Simulation summary

Compound	Space group	Functional	Result
tetragonal KNaPa2S5	I4/mcm	r2SCAN	absolute value of the spin moment μS at the Pa site (SOC included) 0.72 μ_B; total spin moment (SOC included) 1.87 μB per formula unit
orthorhombic ZnScInTe3	Cmcm	r²SCAN+rVV10	electron effective mass along [100] 0.50 m_0; electron mass parallel to the b-axis 0.59 m_0; electron effective mass me* along the c direction 0.77 m_0
tetragonal CaIn6Sn	P4/mmm	r2SCAN	average Bader charge of Ca 1.32 e; average Bader charge of In -0.20 e; average Bader charge of Sn -0.12 e
MnRh4ZnGa2	P4/mmm	r2SCAN	elastic constant C11 337 GPa; elastic constant C12 113 GPa; elastic constant C13 160 GPa; elastic constant C33 292 GPa; elastic constant C44 113 GPa; elastic constant C66 67.8 GPa
cubic Li6CaI8	Fm-3m	HSE06	theoretical Eg (direct) 5.18 eV; theoretical band gap in the presence of spin-orbit coupling 4.80 eV; theoretical lowest direct bandgap including spin-orbit interaction 4.80 eV
orthorhombic Ti6RuZn5	Cmmm	r2SCAN	Ti 3d contribution to N(EF) in states per eV per Ti atom 0.37; Ru 4d contribution to N(EF) in states per eV per Ru atom 0.075; Zn 3d contribution to N(EF) in states per eV per Zn atom 0.005
monoclinic In5Sn4Bi2	C2/m	r2SCAN	interband ε2 at 0.5 eV 250; interband ε2 at 0.75 eV 129; interband ε2 at 1 eV 78; interband ε2 at 1.25 eV 58; interband ε2 at 1.5 eV 36; interband ε2 at 2 eV 18
Sn3Bi2	Immm	r²SCAN+rVV10	real dielectric function ε1(633 nm) -31; optical dielectric constant (imaginary part, 633 nm) 33